tetragonal CaSrHf2O6 (P4/mmm, No. 123) by r²SCAN -> conduction-band effective mass 0.50 m_e
1T-SnSe2 (P-3m1), +5.4% shear strain between [1-100] and [0001] by TASK (remark: doubtful) -> conduction-band effective mass 0.37 m_e; vs measured: SnSe2 (P-3m1): electron mass 0.4 m_e (single crystal, effective mass, n-type, uncertainty 0.2)
GeHfN2 (R-3m) by rVV10 -> conduction-band effective mass 0.64 m_e
orthorhombic Ba3Zr2SnO9 (Cmmm, No. 65), at 10 GPa by MS2 -> conduction-band effective mass 0.83 m_e
monoclinic Mg2GeSiO6 (Cc, No. 9), [100]–[010] shear strain: +3% by PBE+D3(BJ) -> conduction-band effective mass 0.43 m_e
tetragonal BaSrHf2O6 (P4/mmm, No. 123), under biaxial strain of +0.8% in the (001) plane by GGA-PBE -> conduction-band effective mass 0.49 m_e
monoclinic MgCd3S2Se2 (Cm, No. 8) by PW91 -> conduction-band effective mass 0.13 m_e
orthorhombic In3P2As (Imm2, No. 44) by PBEsol+D3 -> conduction-band effective mass 0.03 m_e